(101)-oriented alpha-cristobalite SiO$_2$ with 4.9 Q3 Si-OH surface sites per nm², band of the Si-O stretch of OH bonded to Hf and Si (one mode per cell) at the reacting site after the step O-HfBr3* + H2O → O-HfBr2(OH)* + HBr (earlier: HfBr4 binds at O-H and loses Br as HBr), A$_{cell}$ = 1.6 nm² / r2SCAN+rVV10 (remark: not checked against measurements; the product may have lower forms) / IR band intensity per simulation cell (electric field along the surface normal): 29 km/mol
Si(001)-(2×1) surface terminated with hydrogen except at the reaction site, band of the antisymmetric deformation of GeH3 bonded to Ge (mixed with the antisymmetric deformation of GeH3 bonded to Si; 3 modes per cell) at the reacting site after the step Ge2H6(g) → GeH3* + GeH3* (at neighbouring atoms of two dimers in one row (bare Si and bare Ge)), A$_{cell}$ = 2.4 nm² / r2SCAN+rVV10 (remark: not checked against measurements; the product may have lower forms) / IR band intensity per simulation cell (electric field along the surface normal): 2.8 km/mol
β-Si$_3$N$_4$(0001) (NH$_2$: 6.0 nm⁻², NH: 6.0 nm⁻²), band of the antisymmetric N-H stretch of weakly hydrogen-bonded NH2 bonded to Si (3 modes per cell) at the reacting site before the step N-H* + SiPh(OMe)3 → N-SiPh(OMe)2* + MeOH, A$_{cell}$ = 1.5 nm² / DFT-PBEsol (remark: not checked against measurements) / IR band intensity per simulation cell (electric field along the surface normal): 23 km/mol
hydroxylated α-Al$_2$O$_3$(0001) with a bridging OH density of 15.3 nm⁻², band of the C-C stretch of CH bonded to two C and Hf (mixed with the bend of CH bonded to two C and Hf; C-C stretch of CH3 bonded to C; the highest in wavenumber of 4 such; one mode per cell) at the reacting site after the step O-H* + Hf(MeCp)2Me(OMe) → O-Hf(MeCp)2(OMe)* + CH4, A$_{cell}$ = 1.4 nm² / DFT-PBEsol (remark: not checked against measurements; the product may have lower forms; rough, from few k-points) / IR intensity per cell summed over both in-plane directions: 15 km/mol